First-principles data

LaFe2Al8 (No. 55); r²SCAN; total magnetic moment per atom 0.00 Bohr magnetons per atom
Ti4SiN2 (Cmcm); GGA-PBEsol; total magnetic moment per atom 0.00 Bohr magnetons per atom